Calculated properties

crystal  theory  log10 of the forward rate constant in s⁻¹ at 200 °C, per site at unit coverages  log10 of the forward rate constant in s⁻¹ at 300 °C, per site at unit coverages  log10 of the forward rate constant in s⁻¹ at 400 °C, per site at unit coverages  log₁₀(k_−1/s⁻¹), reverse step, per site with θ = 1 for each reacting adsorbate, T = 300 °C
the reaction CH2CH(O)CCH* + O* → CHCCH(CH)O* + OH* on Rh(100)  harmonic transition-state theory on RPBE//rev-vdW-DF2  2.1  4.0  5.2  3.4